WMo3SSe7 (P3m1), neutral Cu interstitial, 36-atom cell; rev-vdW-DF2; largest displacement of a host atom: 0.155 Å